Simulation summary

| Compound | Symmetry | System | Theory | Remark | Result |
|---|---|---|---|---|---|
| tetragonal IrTiSr | P4/nmm | (100)-oriented surface, 4.3 Å film | SCAN+rVV10 | - | DOS near E_F (about ±0.2 eV) 0.858 states/eV per atom |
| tetragonal MnGe₄Se₅ | I4 | - | DFT-LDA | - | net spin moment 0.50 Bohr magnetons per atom |
| VTeSe4 | C2/m | - | rVV10 | - | net spin moment 0.18 Bohr magnetons per atom |
| tetragonal CoRuLaB₂ | I4̄m2 | neutral Co_Ru center, 25-atom cell, from the pure elements | r2SCAN meta-GGA | - | formation enthalpy 0.36 eV |
| tetragonal CuRb₅O₂Te | P4/mmm | - | r2SCAN meta-GGA | - | cell volume per atom 32.9 A^3/atom |
| monoclinic In₂Sb₄Te₉ | Cm | - | rev-vdW-DF2 | - | ΔE_f -0.16 eV/atom |
| monoclinic Ta₂FeS₆ | C2/m | 2D slab, 1 layer | HISS | - | maximum atom-resolved spin moment 2.220 μ_B |
| tetragonal RhZrMg | P4/nmm | - | r2SCAN meta-GGA | - | cell volume per atom 18.2 A^3/atom |
| tetragonal VTiO₄ | I4₁md | (110)-oriented surface, 11.4 Å film | HISS | - | net spin moment 0.17 Bohr magnetons per atom |
| cubic Cr₂MgTe₄ | Fd3̄m | - | r2SCAN meta-GGA | - | lattice constant a 11.63 Å |
| Bi2I5Br | P1 | - | SCAN+rVV10 | - | theoretical E_gap 2.55 eV |
| Mg5In6Al | Immm | neutral Mg-on-In antisite (next to 1 Al, 4 In and 7 Mg), 36-atom cell, from the pure elements | PBEsol+D3(BJ) | doubtful: it includes the strain energy of another functional's geometry | formation enthalpy 0.08 eV |